DFT results

Q: What does r²SCAN give for a chlorine atom occupying a carbon lattice site in 4H-SiC (4H, C(h) site, q = +3)?
A: The on-site force constant of Cl (softest direction) is 10.8 eV/Å², the on-site force constant of Cl (intermediate direction) is 11.0 eV/Å² and the on-site force constant of Cl (stiffest direction) is 11.0 eV/Å².

Task: estimate the r²SCAN result for a chlorine atom occupying a nitrogen lattice site in BN in F-43m (net charge: +1, unpaired electrons: 1).
Answer: on-site force constant of Cl (softest direction) 23.8 eV/Å², on-site force constant of Cl (intermediate direction) 29.0 eV/Å² and on-site force constant of Cl (stiffest direction) 29.0 eV/Å²

Q: What does GGA-PBEsol give for interstitial Cl in diamond cubic Si in Fd-3m (charge +1) (remark: from a small supercell, whose images affect the defect strongly; rough, as an atom is too loosely held to be harmonic)?
A: The on-site force constant of Cl (softest direction) is 1.0 eV/Å², the on-site force constant of Cl (intermediate direction) is 6.4 eV/Å² and the on-site force constant of Cl (stiffest direction) is 18.7 eV/Å².

Q: What does r²SCAN give for a chlorine atom occupying an oxygen lattice site in wurtzite BeO (q = +1)?
A: The on-site force constant of Cl (softest direction) is 17.9 eV/Å², the on-site force constant of Cl (intermediate direction) is 18.4 eV/Å² and the on-site force constant of Cl (stiffest direction) is 18.4 eV/Å².

Task: estimate the GGA-PBEsol result for a chlorine atom occupying a phosphorus lattice site in zincblende GaP in F-43m (q = +2).
Answer: on-site force constant of Cl (in any direction) 2.4 eV/Å²

Task: estimate the r²SCAN result for a chlorine atom occupying a nitrogen lattice site in wurtzite GaN (q = +2).
Answer: on-site force constant of Cl (softest direction) 9.2 eV/Å², on-site force constant of Cl (intermediate direction) 9.3 eV/Å² and on-site force constant of Cl (stiffest direction) 9.3 eV/Å²